DFT results

According to ωB97M-V//r2SCAN+rVV10, adsorbed O₃ on an unsupported WS₂ monolayer (molecular adsorption, coverage 0.72 nm⁻²) (remark: not checked against measurements) has a ΔE_ads (negative means binding) of -0.17 eV.
According to RPBE, a missing aluminum atom in cubic Al₃Li (No. 221) (remark: not checked against measurements; its lowest form is Li vacancy plus Li on Al's site) has a complex binding energy (isolated defects minus complex) for Li vacancy and Li on Al's site of -0.01 eV.
At the r2SCAN+rVV10 level, the etch step (*Si)3SiCl + MeOH(g) → (*Si)3Si(OCH3) + HCl(g) (MeOH replacing Cl) on Cl-Si(111) surface with each top Si atom singly terminated (in-plane cell area of 1.15 nm²) shows a length of the newly formed Si–O bond in the product of 1.63 Å.
According to r2SCAN, an O atom (bonded to 1 Ga and 2 Zn; 3.01 Å from the defect) at an O vacancy holding one H (charge -1; as H on metal; the missing O was bonded to 2 In and 2 Ga; nearest metals Ga at 2.1 Å, In at 2.4 Å, Ga at 2.4 Å, In at 2.8 Å and In at 3.2 Å) in amorphous InGaZnO4 (cooled at 270 K/ps) (remark: not checked against measurements; a learned potential made the glass; it may ionize in a larger cell; metals trap two of the electrons, and in HSE06 such forms are almost never as stable as charge +1; includes a lasting rearrangement of the glass; without the cell's charged background, about 0.2 eV higher per unit of positive charge; with the core hole its sign may differ) has an initial-state contribution to the O 1s binding energy shift from the average over O atoms in the defect-free film of -0.98 eV and an initial-state oxygen 1s core-electron binding energy minus that of the same atom without the defect of -0.51 eV.
According to rev-vdW-DF2, Al(CH3CH(CH2)CH3)2Cl adsorbed on Al-terminated Al3Ti(110) (remark: this method missed its lab check on binding energies; some starts fell apart, so it may be short-lived) has a harmonic Gibbs free energy of adsorption at 10 Pa and 200 °C of -0.01 eV, a harmonic Gibbs free energy of adsorption at 10 Pa and 300 °C of 0.29 eV and a harmonic Gibbs free energy of adsorption at 10 Pa and 400 °C of 0.59 eV.
At the transition-state theory on HSE06-D3(BJ)//r2SCAN+rVV10 level, the reaction SiMe3(NMe2) → SiMe3* + NMe2* (with further changes of bonds; SiMe3(NMe2) = (dimethylamino)trimethylsilane) on Cu₂O(100) with a bridging OH density of 5.6 nm⁻², as a model of the native oxide on Cu (surface cell area 1.43 nm², p = 10 Pa) (remark: r2SCAN+rVV10 missed its lab check on sticking probabilities; with estimated vibrations) shows a log10[k(250 °C)/s⁻¹] for the adsorbed precursor state reacting of -3.9.
At the rev-vdW-DF2 on r2SCAN+rVV10 geometries level, one Y atom on free-standing pristine monolayer 1T-TiS2 (remark: the same calculation in r2SCAN+rVV10 missed its lab check) shows a maximum binding energy over all sites, relative to the free atom (positive = bound) of 6.41 eV and a saddle-point energy for permeation relative to the free atom of -3.23 eV.
According to ωB97M-V/SMD//B3LYP-D4, the aqueous cleavage of the Ge-S bond of Ge(OH)3-SGeH3 (a cluster model of sulfur-passivated germanium) by OH⁻ (3 extra explicit H2O, [etchant] = 1 M, associative pathway) (remark: this method missed its lab check; the change with temperature is unreliable) has a Gibbs free energy barrier at 80 °C (largest rise from the reactants or any preceding minimum) of 43.6 kJ mol⁻¹ and a common logarithm of the transition-state theory (TST) rate per bond per second in 1 molar etchant at 80 °C of 6.4.
According to r2SCAN+rVV10, the reaction Ru(EtCp)2 → C14H17Ru* + H* (by C-H scission, on the surface's metal atoms; Ru(EtCp)2 = bis(ethylcyclopentadienyl)ruthenium) at a full inhibitor layer of N,N-dimethylaniline (bound by PhNMe2 → C8H10N* + ½ H2; 2.2 per nm²) on TiN (100), bare (supercell area of 1.78 nm²) has a partial charge of the reacting Ti atom at the transition state from Bader analysis of 1.88 e, a partial charge of the reacting C atom at the transition state from Bader analysis of -0.39 e and a partial charge of the reacting H atom at the transition state from Bader analysis of -0.21 e.
According to r2SCAN, a Si dangling bond (backed by three Si) near the interface of HfO2/SiO2 on Si(001) (model 2) (0.6 Å into the Si from interface 1, the upper (001) face of Si against SiO2, total charge 0, reaction: Si• + H2 → Si-H + H) (remark: one path at one site in one model; the end is hardly a minimum; the products have a lower arrangement; only H's modes are counted; the same calculation in HSE06 missed its lab check) has a zero-point energy correction to the forward activation energy, with hydrogen of -0.120 eV, a zero-point vibrational energy (ZPVE) correction to the forward barrier height, deuterium case of -0.085 eV, a zero-point energy correction to the reverse barrier for hydrogen of -0.018 eV, a zero-point shift of the backward barrier, ²H of -0.013 eV, a ZPE correction to the reaction energy (H) of -0.103 eV and a zero-point vibrational energy (ZPVE) correction to the energy of reaction, deuterium case of -0.073 eV.
At the HSE06 level, (O₂)_i in amorphous In–Ga–Zn–O (In:Ga:Zn = 5:1:6) (site: beside a void, form at q = 0: triplet O₂, metal bonds: none on either O) (remark: a learned potential made the glass; not checked against measurements, and a related check on crystals missed; one site in one model) shows an acceptor level (−1/0) below E_c of 0.78 eV.
According to HSE06, the complex formed by hydrogen at an interstitial site and a missing oxygen atom in tetragonal HfSiO₄ (hafnium silicate) (No. 141) (charge 0, spin 1/2, about Cs symmetry, nucleus: Si with 1 H at 1.47 Å and 3 O at 1.62 Å, 3.18 Å from the atom with the most spin) (remark: this charge is never the stable one; the isotropic part lacks core polarization) has an A_iso(²⁹Si) of -329 MHz and a ²⁹Si dipolar hyperfine coupling T (A∥ = a_iso + 2T) of -10.1 MHz.
At the r2SCAN+rVV10 level, a substrate-free ZrO₂ film 6 cation layers thick, cut parallel to the (001) plane of the monoclinic P21/c crystal (biaxial strain ε = +3%, bare surfaces) (remark: the same calculation in HSE06 missed its lab check; the k-mesh can miss a band edge) shows a depth of the bulk valence band maximum below the average of the two surface vacuum levels of 7.39 eV.
At the binary-encounter-Bethe (BEB) theory on Hartree-Fock orbitals with an ωB97M-V threshold level, gaseous In(allyl)2 (name: bis(allyl)indium) (remark: not checked against measurements) shows a Maxwellian electron-impact ionization rate coefficient at T_e = 2 eV of 1.4e-15 m³/s, a Maxwellian electron-impact ionization rate coefficient at T_e = 3 eV of 7.4e-15 m³/s, a Maxwellian electron-impact ionization rate coefficient at T_e = 5 eV of 3.5e-14 m³/s and a Maxwellian electron-impact ionization rate coefficient at T_e = 10 eV of 1.5e-13 m³/s.
According to detailed balance with unit sticking on r2SCAN+rVV10//rev-vdW-DF2, BF₃ adsorbed on the Mo(111) surface (remark: the same calculation in rev-vdW-DF2 missed its lab check on binding energies) has a log10 k_des (s⁻¹) at 200 °C of 0.9, a log10 k_des (s⁻¹) at 300 °C of 3.6 and a log10 k_des (s⁻¹) at 400 °C of 5.4.
At the PBEsol at r2SCAN's lattice level, interstitial silicon in alpha-quartz silica (No. 154) (charge +2, C1 symmetry, local vibrational mode: the 3rd highest of 3 found about its light atoms, mostly of atoms other than the defect's Si, in a phonon gap) (remark: its lab check passed, but had no case like this; further local modes may be missing) shows a harmonic vibrational frequency of 910 cm-1.
According to r2SCAN+rVV10, ruthenium at an interstitial site in orthorhombic AsGeSe (No. 52) has a distance between Ru and its nearest neighbor As in the +2 charge state of 2.27 Å, a distance between Ru and its nearest neighbor As in the +1 charge state of 2.27 Å, a distance between Ru and its nearest neighbor As in the 0 charge state of 2.27 Å, a distance between Ru and its nearest neighbor As in the -1 charge state of 2.29 Å and a distance between Ru and its nearest neighbor Ge in the -3 charge state of 2.43 Å.
According to transition-state theory on r2SCAN+rVV10, the reaction Si-C + H2O → Si-OH + H-C of one molecule with one Si-C bond in amorphous SiBCN with 8 at.% H (Si₂₈B₂₄N₅₄C₈H₁₀ model) (one bond chosen as representative, 1.9 Å long, coordination 2 N + 2 C at the attacked Si and 2 B + 2 Si at the leaving C, angles to the bond at that C 95°, 115°, 130°) (remark: not checked against measurements; the glass is a bond-switching model; other bonds change too; the attacked bond doesn't fully break; no tunnelling or back reaction) has a pre-exponential factor including the ZPE term at 25 °C (log10 of the value in s⁻¹) of 14.1, a pre-exponential factor including the ZPE term at 400 °C (log10 of the value in s⁻¹) of 12.9 and a pre-exponential factor including the ZPE term at 900 °C (log10 of the value in s⁻¹) of 12.6.
According to optB88-vdW//rev-vdW-DF2, the reaction Ta(N(CH3)2)N* + H* → TaN* + HN(CH3)2* on N-terminated ε-TaN(10-11) (remark: this method puts whole depositions too far uphill) has a reaction energy at infinite separation of the adsorbed species of 0.97 eV.
According to r2SCAN-D4//ωB97X-D3(BJ), the gas-phase DEA reaction CHClI + e⁻ → CClI + H⁻ (remark: not checked against measurements) has a thermochemical threshold at 0 K of 3.16 eV.
At the vdW-DF2 level, HBr adsorbed on bare β-Mo2N(001) (coverage 0.69 per nm², intact) (remark: the same calculation in r2SCAN+rVV10 missed its lab check; the surface is metastable, as it has a lower form; at best metastable, as a reacted form is lower in r2SCAN+rVV10) shows a ΔE_ads (negative means binding) of -0.36 eV.
At the PW6B95-D3(BJ)//ωB97X-D3(BJ) level, the gas-phase reaction CoCp2 + Si(OH)4 → Co(OSi(OH)3)Cp + CpH (second reactant: a molecular model of a silanol, in a model with no Si-H; surface modeled: silica) (remark: not checked against measurements; the saddle lies below the separated products) shows an enthalpy change from separated reactants to the quartet-path TS at 298 K of 61.9 kJ mol⁻¹.
According to r2SCAN + T-matrix and Boltzmann transport, carbon substituting for oxygen in ZnO (zinc oxide) (defect conc. 1E20/cm³, zero charge, 2 unpaired e⁻) (remark: this method missed its lab check; leaves out scattering by the defect's spin or reorientation; the change in the bonds probably reaches beyond the atoms calculated; the longest shear waves are probably too slow) has a mean phonon-defect scattering rate τ⁻¹ at 0.5 THz from the force-constant perturbation V_K alone of 0.18 ns⁻¹ and a mean phonon-defect scattering rate τ⁻¹ at 1 THz from the force-constant perturbation V_K alone of 1.9 ns⁻¹.
According to a collision-limit estimate on ωB97M-V//PBE0-D3(BJ), the gas-phase reaction Pt(dmap)2 → Pt(dmap) + dmap (dmap: 1-dimethylamino-2-propoxo) (remark: not checked against measurements; unsure, as CCSD(T) disagrees) has a log₁₀ of the upper-bound high-pressure-limit rate coefficient in s⁻¹ at 200 °C of -33.8, a log₁₀ of the upper-bound high-pressure-limit rate coefficient in s⁻¹ at 300 °C of -23.9 and a log₁₀ of the upper-bound high-pressure-limit rate coefficient in s⁻¹ at 400 °C of -16.9.
According to r2SCAN+rVV10 on r2SCAN geometries, (100) cleavage with Sn replacing Cu atoms at the fracture plane in cubic Cu (copper) (No. 225) (Γ_Sn = 3.92 nm⁻² (1 per 4 primitive 2D cells), cell charge q = 0, cleaved between atomic planes spaced by 1.79 Å) (remark: not checked against measurements) has an ideal work of separation to form two relaxed surfaces of 3.09 J m⁻².
At the RPBE on rescaled r2SCAN geometries level, S bound to a monovacancy in cubic Pd (palladium) (No. 225) (equilibrated vacancies, P_S₂ = 1 bar, provided no compound phase forms) (remark: not checked against measurements; run without spin, though r2SCAN would give the crystal moments) shows a log₁₀ solubility of S (S/host atomic ratio) at 800 °C of -2.3.
At the r2SCAN level, a free-standing (100) slab, 1.94 nm thick, of cubic RhAl (rhodium aluminide) (No. 221) (13-atomic-layer slab, Al termination on both surfaces, 300 K, current ∥ [010]) (remark: not checked against measurements; magnetic here, unlike the bulk, perhaps spuriously) shows a conductance per unit width in the ballistic limit of 14.2 G₀/nm, a ballistic conductance per unit area of 0.567 ×10¹⁵ S/m², a per-area ballistic conductance ratio (G/A)/(G/A)_bulk of 1.21, a conductivity ratio σ/σ_bulk assuming equal, constant relaxation times of 1.02 and a majority-spin fraction of the ballistic conductance of 65 %.
At the PBE0-D3(BJ)//ωB97X-D3(BJ) level, Ni(allyl)(g) + e⁻ → Ni(g) + allyl⁻(g) (remark: not checked against measurements) shows a thermochemical threshold at 0 K of 1.44 eV.
According to rev-vdW-DF2, CH₂CHCCHCHCHC adsorbed on the Rh(111) surface (remark: this method missed its lab check) has a formation energy (reference species: CH₄(g), H₂(g)) of 5.77 eV.
At the ωB97M-V//ωB97X-D3(BJ) level, the gas-phase dissociation Ru(Me-amd)(CO)⁻ → Ru(CO)⁻ + Me-amd (Me-amd: N,N'-dimethylacetamidinato) (remark: not checked against measurements) shows a dissociation energy at 0 K of 3.40 eV.
According to r2SCAN+rVV10, wurtzite AlN with In on 16.7% of the cation sites ((0001) film at -2% biaxial strain, one quasi-random Al40In8N48 cell) has a mean Bader charge on Al atoms of 2.50 e, a mean Bader charge on In atoms of 1.55 e and a mean Bader charge on N atoms of -2.34 e.
At the LAK + Boltzmann transport level, fluorite CoSi2(110) under a thin melt-quenched Al2O3 layer (50×10¹⁴ atoms/cm² in the layer, 2-sample average, 120 Å² lateral cell) (remark: the same calculation in r2SCAN missed its lab check on pure metals; a learned potential made the layer; the bare face reconstructs in this cell) shows a 1 − p, with p the Fuchs specularity parameter (0 for specular reflection) of 0.792, an excess resistivity × film thickness per surface, thick-film limit, mean over current directions of 13.92 μΩ cm nm, an excess resistivity × film thickness per surface, thick-film limit, for current flow along [1-10] of 14.80 μΩ cm nm and an excess resistivity × film thickness per surface, thick-film limit, for current flow along [001] of 13.05 μΩ cm nm.